Formula  System  Method  Remark  Isotropic ²⁹Si hyperfine parameter A_iso [MHz]  ²⁹Si anisotropic hyperfine parameter b (with A∥ = a + 2b) [MHz]
Si  complex of a Si interstitial and Sb on a lattice site (Si_i–Sb_Si), charge 0, spin 1/2, about Cs symmetry, nucleus: Si with 4 Si at 2.33 to 2.36 Å, 5.25 Å from the atom with the most spin, mean of 2 alike  r2SCAN on HSE06 geometries  the isotropic part lacks core polarization  -21.5  -1.59